Simulation summary

[LAK on r²SCAN geometries] a-InGaZnO4 (cooling rate 270 K/ps), O atom (bonded to 1 In, 1 Ga and 2 Zn; 2.87 Å from the defect) at interstitial H (charge +1; as a hydroxyl; nearest metals Zn at 2.5 Å, Ga at 2.6 Å, In at 2.6 Å, Zn at 2.9 Å and In at 3.1 Å) (remark: such values missed their lab check; a learned potential made the glass): quadrupole coupling C_Q of ¹⁷O = 2.32 MHz
[r²SCAN+rVV10] clean TiN(100) surface, MoO2Cl2 adsorbed on a full inhibitor layer of thiophene (bound by thiophene → C4H3S* + ½ H2; 3.9 per nm²), less one molecule per cell,, 1.78 nm² cell (remark: not checked against measurements; its electronic state is in doubt): molecular adsorption energy (negative if bound) = -4.29 eV
[harmonic transition-state theory on r²SCAN+rVV10//rev-vdW-DF2] surface reaction CCHCO_ads → CHC_ads + CO_ads over Ru(10-15) (remark: the same calculation in rev-vdW-DF2 missed its lab check on barriers): log10 of the forward rate constant in s⁻¹ (200 °C) = 11.3, log10 of the forward rate constant in s⁻¹ (300 °C) = 11.7, log10 of the forward rate constant in s⁻¹ (400 °C) = 12.1, log10 of the backward rate constant in s⁻¹ (300 °C, per site at unit coverages) = 0.4
[PBEsol (partly with r²SCAN force constants) + T-matrix and Boltzmann transport] baddeleyite-type HfO2, Sn replacing Hf (SnHf), charge -2, no free-carrier scattering, 1e20 defects/cm³, averaged over directions (remark: the same calculation in r2SCAN missed its lab check on dopants that give free carriers; the defect's scattering is probably a little low; the host's anharmonic force constants fit less well than usual): reduction of the lattice thermal conductivity at 300 K = 16 %, added thermal resistivity at 300 K = 15 m K/kW